Computed values

According to PET-OMAD-S (machine-learned potential), SnGe2Se3 in Cm (+3% shear strain between [001] and [010]) has a strain energy Es of 0.590 meV/atom and a shearing stress (τ) of 0.282 GPa.
At the SevenNet-l3i5 (machine-learned potential) level, W3MoO12 in P4/mmm, No. 123 (uniaxial [001] strain of -3%) shows a strain energy Es of 25.22 meV/atom and an applied uniaxial stress (σ > 0 for tension) of -19.50 GPa.
According to LDA, Ba2SrTi3O9 in P4mm, No. 99 ((001) biaxial strain, ε∥ = +1.6%, ε⊥ = 0) has a strain energy Es of 8.025 meV/atom and a mean in-plane normal stress in the tension-positive convention of 6.848 GPa.
According to GGA-PBEsol, SiIn in I-4m2, No. 119 (external pressure of 0.5 GPa) has an electronic density of states near the Fermi level (within about 0.2 eV) of 0.472 states/eV per atom and a Fermi-surface average of vF of 10.44 10⁵ m/s.
According to GGA-PBEsol, CaTaO3 in Pm-3m has a min. optical phonon freq. at Γ (imag. as negative) of -83.66 cm-1.
According to PET-OMAD-S+D3(BJ) (machine-learned potential), CsBa2AsBr2 in P-6m2, No. 187 has a bulk modulus K of 24 GPa.
At the MACE-MPA-0+D3(BJ) (machine-learned potential) level, Cs3TaNb2O9 in P4mm, No. 99 shows a formation energy from the elements of -2.61 eV atom⁻¹.
According to GGA-PBEsol, BiScO3 in P3m1, No. 156 (remark: doubtful) has a unit-cell edge length c of 5.967 Å.